{"compound": "CoSi3P3", "space_group": "P21", "method": "DFT (r2SCAN)", "energy difference ΔE (non-polar reference minus polar structure) [meV atom⁻¹]": 412}
{"compound": "Ag₂SnTe₃", "space_group": "Cmc2₁, orthorhombic", "method": "r2SCAN+rVV10", "energy difference ΔE (non-polar reference minus polar structure) [meV atom⁻¹]": 94.6}
{"compound": "Cu2HgSiSe4", "space_group": "Pmn21", "method": "DFT (r2SCAN)", "energy difference ΔE (non-polar reference minus polar structure) [meV atom⁻¹]": 237}
{"compound": "SrAlSiH", "space_group": "P3m1, trigonal", "method": "DFT (r2SCAN)", "energy difference ΔE (non-polar reference minus polar structure) [meV atom⁻¹]": 70.8}
{"compound": "CdZnTe₂", "space_group": "P3m1, trigonal", "method": "r2SCAN+rVV10", "energy difference ΔE (non-polar reference minus polar structure) [meV atom⁻¹]": 208}
{"compound": "LaBi₃Ni₄O₁₂", "space_group": "P1, triclinic", "method": "r2SCAN+U", "energy difference ΔE (non-polar reference minus polar structure) [meV atom⁻¹]": 126}
{"compound": "LaMoN₃", "space_group": "R3c, rhombohedral", "method": "DFT (r2SCAN)", "energy difference ΔE (non-polar reference minus polar structure) [meV atom⁻¹]": 77.8}
{"compound": "WTe₂", "space_group": "R3m, rhombohedral", "method": "r2SCAN+rVV10", "energy difference ΔE (non-polar reference minus polar structure) [meV atom⁻¹]": 185}
{"compound": "HfNbO4", "space_group": "I41md", "method": "DFT (r2SCAN)", "energy difference ΔE (non-polar reference minus polar structure) [meV atom⁻¹]": 175}
{"compound": "2H-SiC", "space_group": "P63mc", "method": "DFT (r2SCAN)", "energy difference ΔE (non-polar reference minus polar structure) [meV atom⁻¹]": 485}
{"compound": "Bi₂CuScS₅", "space_group": "Cmc2₁, orthorhombic", "method": "DFT (r2SCAN)", "energy difference ΔE (non-polar reference minus polar structure) [meV atom⁻¹]": 121}
{"compound": "Cu3AsS4", "space_group": "Pmn21", "method": "DFT (r2SCAN)", "energy difference ΔE (non-polar reference minus polar structure) [meV atom⁻¹]": 175}
{"compound": "Sr₂BiAlTe₅", "space_group": "Cmc2₁, orthorhombic", "method": "r2SCAN+rVV10", "energy difference ΔE (non-polar reference minus polar structure) [meV atom⁻¹]": 132}
{"compound": "Sr2GaAlTe5", "space_group": "Cmc21", "method": "r2SCAN+rVV10", "energy difference ΔE (non-polar reference minus polar structure) [meV atom⁻¹]": 113}